Calculated properties

Task: estimate the PBE result for ordered Sn0.75Si0.25C (space group P-43m).
Answer: m_e* 2.27 m_0

Task: estimate the RPBE result for Cd2ZnTe3 (space group Cmc21).
Answer: m_e* 0.09 m_0

Q: What does PBEsol give for ZrTi2Si3O12 (space group P1) (remark: doubtful)?
A: The m_e* is 6.67 m_0.

Q: What does LDA give for a sheet of In2TeSe (space group Cm) (1 layer)?
A: The m_e* is 0.16 m_0.

Q: What does PBEsol give for ScInGa2O6 (space group R3)?
A: The m_e* is 0.28 m_0.

Task: estimate the PBE result for ordered AlAs0.5Sb0.5 (space group R3m).
Answer: m_e* 0.09 m_0

Task: estimate the RPBE result for Tl6SiGeF14 (space group Cmmm).
Answer: m_e* 0.49 m_0

Task: estimate the PBE result for Pb6SeSTe4 (space group Cmmm) (remark: doubtful: the gap is so narrow that the bands may be inverted).
Answer: m_e* 0.16 m_0

Q: What does PBE+D3(BJ) give for ordered Sb2S1.5Se1.5 (space group P21/m)?
A: The m_e* is 0.39 m_0.

Q: What does LDA give for yttrium orthoniobate (space group P2/c)?
A: The m_e* is 1.76 m_0.

Q: What does r²SCAN give for In3Ga2P2As3 (space group R3m) (remark: doubtful: the gap is so narrow that the bands may be inverted)?
A: The m_e* is 0.04 m_0.

Task: estimate the AM05 result for Cd3SSeTe (space group Cm).
Answer: m_e* 0.07 m_0

Task: estimate the PBE result for ScGaBiAlO6 (space group R3).
Answer: m_e* 0.81 m_0

Q: What does PBE give for cadmium metastannate (space group C2/m)?
A: The m_e* is 0.20 m_0.

Task: estimate the PBEsol+D3 result for a sheet of BiTeI (space group P63mc) (1 layer).
Answer: m_e* 0.19 m_0

Q: What does PBEsol give for Cs2NaTaS4 (space group Fddd)?
A: The m_e* is 1.42 m_0.

Task: estimate the PBE result for PbLa2O4 (space group Cmcm).
Answer: m_e* 0.64 m_0

Q: What does r²SCAN+rVV10 give for Sn2GeSi3C6 (space group P-62m)?
A: The m_e* is 0.39 m_0.

Q: What does PBE give for AlInGa2Zn2O8 (space group Pm)?
A: The m_e* is 0.23 m_0.

Task: estimate the LDA result for a free-standing 2D crystal of tin(IV) oxide (space group P63mc) (N = 2 layers).
Answer: m_e* 0.28 m_0

Q: What does r²SCAN+D3(BJ)-ATM give for ordered Hf0.75Zr0.25O2 (space group P1)?
A: The m_e* is 1.96 m_0.

Task: estimate the rev-vdW-DF2 result for a free-standing 2D crystal of GeBiSbTe4 (space group R3m) (1 monolayer).
Answer: m_e* 0.09 m_0

Task: estimate the LDA result for Hf3Si3N8 (space group Imm2).
Answer: m_e* 0.74 m_0

Q: What does PBE give for CsPbBrCl2 perovskite (space group P4/mmm)?
A: The m_e* is 0.24 m_0.

Task: estimate the PBEsol result for Y2Al5InN8 (space group R-3m).
Answer: m_e* 0.43 m_0

Task: estimate the PBE+D4 result for a free-standing 2D crystal of Bi3SbTe6 (space group Cm) (N = 2 layers).
Answer: m_e* 0.09 m_0

Task: estimate the PBE+D3 result for a free-standing 2D crystal of matlockite-type SrFI (1 monolayer).
Answer: m_e* 0.38 m_0

Q: What does LDA give for K2NaSb (space group P63mc)?
A: The m_e* is 0.09 m_0.

Q: What does r²SCAN give for YIn2Ga9N12 (space group P1)?
A: The m_e* is 0.16 m_0.

Q: What does r²SCAN give for a free-standing 2D crystal of Pt2Pd2Se4TeS3?
A: The m_e* is 1.31 m_0.

Q: What does PW91 give for GaBAl2N4 (space group Pm)?
A: The m_e* is 0.35 m_0.

Task: estimate the r²SCAN result for a sheet of CdTeMoO6 (space group P-421m) (1 layer).
Answer: m_e* 1.09 m_0